First-principles data

Within r²SCAN+rVV10, the TaMnFe$_2$OsGe (010) surface (Cmc2$_1$) is found to have a work function φ of 4.43 eV.
Cu2Mo2O5 (P2/m) was studied in r²SCAN, where its magnetization M equals 0.00 Bohr magnetons per atom.
Within r²SCAN+U, MnIr2O5 (Cc) is found to have an average volume per atom of 10.6 A^3/atom.
Within r²SCAN, NaMgIr$_4$ (F$\bar{4}$3m) is found to have an enthalpy of formation of 0.00 eV atom⁻¹.
Within r²SCAN, CrCoP (P$\bar{6}$2m) is found to have an enthalpy of formation of -0.54 eV atom⁻¹.
Within r²SCAN, CaYCuO$_3$ (P2$_1$/m) is found to have an average volume per atom of 14.3 A^3/atom.
CrP2N5 (P21/c) was studied in r²SCAN+rVV10, where its average volume per atom equals 11.2 A^3/atom.
Zn$_6$Fe$_{10}$S$_{21}$ (Cm) was studied in r²SCAN, where its magnetization M equals 0.00 Bohr magnetons per atom.
ZrRu$_2$O$_7$ (P2$_1$/c) was studied in r²SCAN+rVV10, where its theoretical density equals 5.95 g/cc, its signed distance to the hull of all other phases (positive above) equals 85 meV/atom and its cohesive energy per atom equals 5.74 eV atom⁻¹.
Fe$_2$VO$_5$ (C2/c) was studied in a study of an altermagnet's splitting in HSE06 (with r²SCAN+U's k-mesh correction) (remark: from a coarse k-mesh), where its HSE06 mean altermagnetic band splitting equals 0.242 eV.
Y$_2$TaTe$_5$ (P$\bar{1}$) was studied in r²SCAN+rVV10, where its enthalpy of formation equals -1.14 eV atom⁻¹.
TiTaN3 (C2/m) was studied in r²SCAN, where its enthalpy of formation equals -1.37 eV atom⁻¹.
Ga3Te2 (C2/m) was studied in r²SCAN+rVV10, where its average volume per atom equals 28.8 A^3/atom.
ZrSnS$_4$ (P6$_3$/mmc) was studied in r²SCAN+rVV10, where its magnetization M equals 0.00 Bohr magnetons per atom.
Al$_2$O$_2$(CO$_3$) (C2/c) was studied in r²SCAN+rVV10, where its theoretical density equals 3.00 g/cc, its signed distance to the hull of all other phases (positive above) equals 64 meV/atom and its cohesive energy per atom equals 6.24 eV atom⁻¹.
Within r²SCAN, Ti7MnAl24 (P4/mmm) is found to have a magnetization M of 0.00 Bohr magnetons per atom.